formula & space group & case & method & remark & lattice thermal conductivity at 300 K, averaged over x, y and z [W/mK] & lattice thermal conductivity perpendicular to the c axis at 300 K [W/mK] & c-axis phonon thermal conductivity κ$_{ph}$ at T = 300 K [W/mK] & κ$_{l}$,avg (300 K, no isotope scattering) [W/mK] & experimental value \\
\hline
GeSi3 & P-4m2 & at 1.5 GPa & DFT-PBEsol & doubtful & 65.23 & 70.59 & 54.50 & 72.23 & Si0.75Ge0.25 (alloy, amorphous): thermal conductivity 0.76 W/(m K) (298 K, sputtered film, out-of-plane), thermal conductivity 0.76 W/(m K) (film, differential 3-omega), thermal conductivity 0.76 W/(m K) (298 K, cross-plane, sputtered film) \\